DFT results

Calculations on the vacancy–C complex (V(B)–C(B)) in h-BN (C1-symmetric configuration, charge -2, at the experimental lattice) with hybrid DFT (HSE06) yield a bond length C-N (the shortest at the defect) of 1.274 Å.